hexagonal YH3O3 [P6_3/m], (0001) slab, 8.7 Å film by SCAN -> ionisation energy 5.64 eV